First-principles data

[LDA] Ti2Cu3Al [Cmmm, orthorhombic]: N(E) within ~0.2 eV of E_F = 1.036 states/eV per atom, spin polarization ratio near the Fermi energy = 1.77 %, max. atomic spin moment m_s = 0.240 Bohr magnetons
[HSE06] HfNb2N3 [P-6m2, hexagonal], point defect C_N (site 1 of 3), 1 out of 24: N(E) within ~0.4 eV of E_F = 0.218 states/eV per atom
[HSE06] MoRu2Ni2 [I4mm, tetragonal], (110) surface, 5.5 Å thick layer (remark: doubtful: it includes the strain energy of another functional's geometry): γ_surf = 2.64 J/m2
[HSE06] TaIr7 [Fm-3m], neutral Ir vacancy (next to 10 Ir and 2 Ta), 32-atom cell, Ta-rich (remark: doubtful: it includes the strain energy of another functional's geometry): formation energy = 2.42 eV
[PBEsol] Ta3W3Mo2 [Immm, orthorhombic], (100) surface, 8.0 Å thick layer: WF = 4.14 eV
[r²SCAN] Pt6CuSb [Fm-3m], Ge substituting for Sb, 1 in 4: unit-cell parameter a = 7.885 Å, mean dopant-site bond length (CN = 12) = 2.751 Å, relative variation of the volume per atom = -1.135 %
[r2SCAN+rVV10] MnAl [Pm-3m], Bi substituting for Mn, 1 in 16 (remark: doubtful): total magnetic moment per cell = 47.71 Bohr magnetons
[LDA+SOC] CoCuCrS4 [P222, orthorhombic] (remark: doubtful: it includes the strain energy of another functional's geometry): enthalpy of mixing ΔH_mix from the P-42m end members Cu2CrS4 and Co2CrS4 = 33.61 meV atom⁻¹
[PET-OMat-S+D3(BJ) (machine-learned potential)] CaSrZnBi2 [Cmc2_1, orthorhombic]: Hill shear modulus = 18.14 GPa, E_Hill = 46.20 GPa, highest phonon frequency at q = 0 for the cell used in the calculation = 173.3 cm⁻¹, ν (Hill average) = 0.273, polycrystalline longitudinal sound velocity = 2.996 km s⁻¹, transverse acoustic velocity v_T in polycrystalline form = 1.673 km s⁻¹
[PBEsol] Hf4CN [Cmmm, orthorhombic], (010) surface, 11.3 Å thick layer: γ_surf = 2.34 J/m2
[PET-MAD-S 1.6+D3(BJ) (machine-learned potential)] Be2Zn2TeSe3 [Pm, monoclinic]: V/N = 20.8 Å3/atom
[LAK] CuInSn [F-43m, cubic], point defect Ga_In, with 25% gallium (remark: doubtful): N(E) within ~0.4 eV of E_F = 0.327 states/eV per atom
[r²SCAN] Nb3Mo3PtAl [R3, rhombohedral], point defect Pb_Al, 1 out of 4: substitution energy = 1.82 eV
[SG4] Ta3W3Mo [Cm], Bi substituting for W (site 1 of 3), 1 in 12 (remark: doubtful: it includes the strain energy of another functional's geometry): substitution energy = 2.92 eV
[MACE-MPA-0 (machine-learned potential)] La6GeTe5 [C2/m, monoclinic]: Hill shear modulus = 26.64 GPa, E_Hill = 68.18 GPa, ν (Hill average) = 0.279, polycrystalline longitudinal sound velocity = 3.702 km s⁻¹, transverse acoustic velocity v_T in polycrystalline form = 2.048 km s⁻¹, Θ_D (elastic) = 210.4 K
[LAK] ordered Mg0.5Zn0.5S [P-4m2, tetragonal], neutral point defect He_i, in-plane strain: +1.5% biaxial, plane: (001), cell size: 32 atoms, μ_i = μ_i(pure element) (remark: doubtful: it includes the strain energy of another functional's geometry): formation energy = 0.69 eV
[LDA] LuScO2 [R-3m, rhombohedral], (11-20) surface, 3.5 Å thick layer: WF = 2.90 eV
[HSE06] Ba4Pt8As3P [C222, orthorhombic]: formation energy per atom = -0.99 eV per atom
[PET-OMAD-S (machine-learned potential)] Li4CaSc3 [Cmmm, orthorhombic]: V/N = 22.3 Å3/atom
[PBEsol] Sc2ZrIn [I4/mmm], (100) surface, 8.8 Å film: N(E) within ~0.2 eV of E_F = 1.679 states/eV per atom
[PET-OMAD-S (machine-learned potential)] MgCu4Bi [F-43m, cubic], point defect Cd_Bi, 1 out of 4: substitution energy = -0.42 eV
[WC] KAuS3 [C2/c, monoclinic], (001) surface, 13.8 Å thick layer: theoretical direct band gap = 2.106 eV
[HSE06] HfTi2Fe3IrRh2Ga3 [Cm, monoclinic]: formation energy per atom = -0.57 eV per atom
[HSE06] AuAg4 [I4/mmm, tetragonal], (110) surface, 4.1 Å thick layer: theoretical electronic band gap = 0.00 eV
[HSE06] cubic perovskite BaSnO3, point defect Hf_Sn, 1 out of 8: theoretical maximum gap around the Fermi energy = 3.262 eV, theoretical energy gap between occupied and unoccupied states = 3.262 eV [measured: undoped BaSnO3 (perovskite, Pm-3m): band gap = 3.1 eV]
[PBEsol] La5SnTe4 [I4/m, tetragonal], (110) surface, 14.4 Å thick layer: γ_surf = 0.67 J/m2
[GW (G0W0@r2SCAN)] PbSnSTe [P21/m], (010) surface, 8.6 Å film: theoretical electronic band gap = 1.82 eV
[TM] Ba2Ir3O9 [I23, cubic]: N(E) within ~0.4 eV of E_F = 0.554 states/eV per atom
[HSE06] Zr2N2Te [P-3m1, trigonal], neutral point defect V_Te, 30 atoms/cell: N(E) within ~0.4 eV of E_F = 0.158 states/eV per atom
[TM] V4Mo3 [R-3m, rhombohedral], point defect Ti_V (site 1 of 2), 1 out of 16 (remark: doubtful: it includes the strain energy of another functional's geometry): substitution energy = 0.29 eV
[PBEsol] ZrGe2O6, slab cut parallel to the (10-11) plane, about 12 Å thick, orientation given in the ordered crystal's axes, with sulfur in place of the outermost oxygen: conduction band minimum below the vacuum level = 3.95 eV
[HSE06] Sc3Ga [P6_3/mmc, hexagonal], (0001) surface, 9.8 Å thick layer: theoretical electronic band gap = 0.00 eV